compound; system; method; remark; result
amorphous In-Ga-Zn oxide (In:Ga:Zn = 1:1:2); "Zn atom (bonded to 5 O; to 4 O without the defect; 1.87 Å from the defect) at an O vacancy (charge +2; the missing O was bonded to 2 Ga and 1 Zn; nearest metals Zn at 1.9 Å, Ga at 2.2 Å, Zn at 2.5 Å, Zn at 2.6 Å and Ga at 2.9 Å)"; LAK on r²SCAN geometries; "such values missed their lab check; a learned potential made the glass; includes a lasting rearrangement of the glass"; quadrupole coupling C_Q of ⁶⁷Zn 16.9 MHz
a-InGaZnO (In:Ga:Zn = 2:1:1); "Zn atom (bonded to 3 O; 3.89 Å from the defect) at an O vacancy (charge 0; the missing O was bonded to 1 In, 1 Ga and 1 Zn; nearest metals Ga at 1.5 Å, In at 1.9 Å, Zn at 2.5 Å, Ga at 3.4 Å and Zn at 3.5 Å)"; r2SCAN; "such values missed their lab check; a learned potential made the glass"; "quadrupole coupling C_Q of ⁶⁷Zn 51.6 MHz; field-gradient asymmetry η 0.55"